DFT results

We ran r²SCAN+rVV10, for the best-conducting or the mean polarisation on orthorhombic NiY2Te6 (Amm2) and found that its energy ħω_pl of the lowest plasma resonance (highest-conductivity or mean polarisation) is 16.70 eV.

When orthorhombic PdNb8 (Fmmm) (wavelength: 633, thickness: 10) is calculated with r²SCAN+rVV10, for the best-conducting or the mean polarisation, the energy ħω_pl of the lowest plasma resonance (highest-conductivity or mean polarisation) is 10.92 eV.

We ran r²SCAN+rVV10, for the best-conducting or the mean polarisation on monoclinic HfSc2Se4 (P2/c) (wavelength: 633, thickness: 200) and found that its energy ħω_pl of the lowest plasma resonance (highest-conductivity or mean polarisation) is 1.68 eV.

When hexagonal Al3Pd2Ca (P6/mmm) (wavelength: 633, thickness: 10) is calculated with PBE, for the best-conducting or the mean polarisation, the energy ħω_pl of the lowest plasma resonance (highest-conductivity or mean polarisation) is 14.91 eV.

When tetragonal Y2CaC6 (I4/mmm) (wavelength: 532, thickness: 10) is calculated with PBEsol, for the best-conducting or the mean polarisation, the energy ħω_pl of the lowest plasma resonance (highest-conductivity or mean polarisation) is 2.38 eV.

When monoclinic SnIn7Ca (Cm) is calculated with r²SCAN, for the best-conducting or the mean polarisation, the energy ħω_pl of the lowest plasma resonance (highest-conductivity or mean polarisation) is 11.57 eV.

When YHfN2 (R-3m) is calculated with r²SCAN, for the best-conducting or the mean polarisation, the energy ħω_pl of the lowest plasma resonance (highest-conductivity or mean polarisation) is 2.52 eV.

We ran r²SCAN, for the best-conducting or the mean polarisation on CaSn4 (Cmmm) and found that its energy ħω_pl of the lowest plasma resonance (highest-conductivity or mean polarisation) is 13.65 eV.

We ran r²SCAN, for the best-conducting or the mean polarisation on Sr2Os3B5 (C2) and found that its energy ħω_pl of the lowest plasma resonance (highest-conductivity or mean polarisation) is 17.10 eV.

When tetragonal CdHg2 (I4/mmm) is calculated with r²SCAN+rVV10, for the best-conducting or the mean polarisation, the energy ħω_pl of the lowest plasma resonance (highest-conductivity or mean polarisation) is 7.20 eV.

When LiCaAg (Pnma) is calculated with r²SCAN, for the best-conducting or the mean polarisation, the energy ħω_pl of the lowest plasma resonance (highest-conductivity or mean polarisation) is 4.77 eV.

We ran r²SCAN, for the best-conducting or the mean polarisation on tetragonal W2BaP2 (I4/mmm) and found that its energy ħω_pl of the lowest plasma resonance (highest-conductivity or mean polarisation) is 18.12 eV.

When CaZnGa (P-6m2) is calculated with r²SCAN, for the best-conducting or the mean polarisation (remark: above a zero of ε1 at 2.59 eV that is too damped to count), the energy ħω_pl of the lowest plasma resonance (highest-conductivity or mean polarisation) is 5.11 eV.

We ran r²SCAN, for the best-conducting or the mean polarisation on rhombohedral In6Ba (R-3m) and found that its energy ħω_pl of the lowest plasma resonance (highest-conductivity or mean polarisation) is 10.85 eV.

When cubic PtMgP (F-43m) is calculated with r²SCAN, for the best-conducting or the mean polarisation (remark: above a zero of ε1 at 2.21 eV that is too damped to count), the energy ħω_pl of the lowest plasma resonance (highest-conductivity or mean polarisation) is 18.21 eV.

When BaCo2P2 (I4/mmm) is calculated with r²SCAN, for the best-conducting or the mean polarisation (remark: above a zero of ε1 at 1.76 eV that is too damped to count), the energy ħω_pl of the lowest plasma resonance (highest-conductivity or mean polarisation) is 12.94 eV.

We ran r²SCAN+rVV10, for the best-conducting or the mean polarisation on NbPSe (Immm) (remark: above a zero of ε1 at 0.71 eV that is too damped to count) and found that its energy ħω_pl of the lowest plasma resonance (highest-conductivity or mean polarisation) is 20.93 eV.

When cubic PtAsS (P2_13) (wavelength: 633, thickness: 200) is calculated with PBEsol, for the best-conducting or the mean polarisation (remark: above a zero of ε1 at 1.54 eV that is too damped to count), the energy ħω_pl of the lowest plasma resonance (highest-conductivity or mean polarisation) is 20.88 eV.

We ran r²SCAN+rVV10, for the best-conducting or the mean polarisation on tetragonal ThSiSe (I4/mmm) (remark: above a zero of ε1 at 1.41 eV that is too damped to count) and found that its energy ħω_pl of the lowest plasma resonance (highest-conductivity or mean polarisation) is 17.12 eV.

When MgPd2Al (Fm-3m) (wavelength: 850, thickness: 10) is calculated with r²SCAN, for the best-conducting or the mean polarisation (remark: above a zero of ε1 at 2.81 eV that is too damped to count), the energy ħω_pl of the lowest plasma resonance (highest-conductivity or mean polarisation) is 15.93 eV.

We ran r²SCAN, for the best-conducting or the mean polarisation on tetragonal BiSrNaI2 (P4/nmm) and found that its energy ħω_pl of the lowest plasma resonance (highest-conductivity or mean polarisation) is 2.23 eV.

We ran r²SCAN, for the best-conducting or the mean polarisation on B20 GaPt and found that its energy ħω_pl of the lowest plasma resonance (highest-conductivity or mean polarisation) is 18.16 eV.

When In3GaSn (P21/m) (wavelength: 633, thickness: 10) is calculated with r²SCAN, for the best-conducting or the mean polarisation, the energy ħω_pl of the lowest plasma resonance (highest-conductivity or mean polarisation) is 12.15 eV.

We ran PBEsol, for the best-conducting or the mean polarisation on trigonal In3Pt4Pd2Y3 (P-3m1) (wavelength: 633, thickness: 10) (remark: above a zero of ε1 at 2.45 eV that is too damped to count) and found that its energy ħω_pl of the lowest plasma resonance (highest-conductivity or mean polarisation) is 11.87 eV.